Computed values

* monoclinic HfNiPt2Si4 (Pm, no. 6), neutral missing Pt atom (VPt) (10-fold site), 32-atom cell, from the pure elements: MACE-MPA-0 (machine-learned potential) defect formation energy 1.27 eV
* monoclinic Hf2S10TiZr2 (Cm, no. 8), neutral missing S atom (VS) (site 10 of 10), 30-atom cell, from the pure elements: SevenNet-0+D3(BJ) (machine-learned potential) defect formation energy 2.75 eV
* tetragonal NiRh2Ta (P4/mmm, no. 123), neutral antisite Rh on the Ta sublattice (RhTa), 32-atom cell, from the pure elements: r²SCAN defect formation energy 2.68 eV
* rhombohedral In7P6Sb (R3m, no. 160), neutral Sb self-interstitial (Sb_i), 42-atom cell, from the pure elements: PET-OMat-S (machine-learned potential) defect formation energy 2.04 eV
* monoclinic ordered Sn0.4Si0.1Ge0.5 (Cm, no. 8), neutral antisite Si on the Ge sublattice (SiGe) (site 3 of 5), 30-atom cell, from the pure elements: SevenNet-l3i5 (machine-learned potential) defect formation energy 0.29 eV
* tetragonal BiSn5Y8 (I-4, no. 82), neutral antisite Bi on the Y sublattice (BiY) (site 1 of 2), 28-atom cell, from the pure elements: PET-OMAD-S (machine-learned potential) defect formation energy 1.66 eV
* tetragonal AlNi2V (P4/mmm, no. 123), neutral antisite Al on the Ni sublattice (Al_Ni), 32-atom cell, from the pure elements: LDA (remark: doubtful: it includes the strain energy of another functional's geometry) defect formation energy 0.63 eV
* Sr2Zn3InAl4 (P-4m2), neutral Sr-on-Al antisite (site 1 of 3), 30-atom cell, from the pure elements: r²SCAN+SOC (remark: doubtful: it includes the strain energy of another functional's geometry) defect formation energy 1.85 eV
* tetragonal Ga2NiRh4Y (P4/mmm, no. 123), neutral missing Rh atom (VRh), 32-atom cell, from the pure elements: PET-OMat-S (machine-learned potential) defect formation energy 1.09 eV
* cubic Co2Rh (Fd-3m, no. 227), neutral missing Co atom (VCo), 24-atom cell, Co-rich: optPBE-vdW (remark: doubtful: it includes the strain energy of another functional's geometry) defect formation energy 0.31 eV
* KNaPb2Br6 (R3), neutral Na-on-Pb antisite (site 1 of 2), 30-atom cell, from the pure elements: LDA (remark: doubtful: it includes the strain energy of another functional's geometry) defect formation energy -0.01 eV
* Sc3GaN4 (C2/m), neutral N vacancy (next to 2 Ga and 4 Sc), 32-atom cell, from the pure elements: PET-OMat-S (machine-learned potential) defect formation energy 2.85 eV